Calculated properties

PdPtTe2 [P21/m], Ag substituting for Pt, 12.5% Ag by PBEsol → density of states within about 0.4 eV of the Fermi level 0.478 states/eV per atom
cubic Laves phase Ni2Hf, palladium on the nickel site (Pd_Ni), 1 of 16 replaced by vdW-DF-cx → density of states within about 0.4 eV of the Fermi level 0.764 states/eV per atom
monoclinic PdPt3GeSi3 [Pm], neutral germanium-site vacancy (V_Ge), cell size N_atoms = 32 by r2SCAN → density of states within about 0.4 eV of the Fermi level 0.226 states/eV per atom
rhombohedral ordered In0.5Ga0.5Sb0.5As0.5 [R3m], cadmium on the indium site (Cd_In), 1 of 7 replaced by r2SCAN (remark: doubtful) → density of states within about 0.4 eV of the Fermi level 0.149 states/eV per atom